DFT results

When the Ca₂Ir₂Ga(100) surface in Immm (8.0 Å thin film) is calculated with DFT-PBEsol, the work function is 3.35 eV.